First-principles data

Q: What does RPBE on r²SCAN geometries give for dissolved V in tantalum carbide Ta2C [P-3m1] (rich limits set by the pure elements or spontaneous vacancies, ignoring other compounds) (remark: the same calculation in r2SCAN missed its lab check)?
A: The equilibrium activation energy of diffusion by Ta vacancies, from its most stable site (Ta-rich) is 8.23 eV and the equilibrium activation energy of diffusion by Ta vacancies, from its most stable site (C-rich) is 7.24 eV.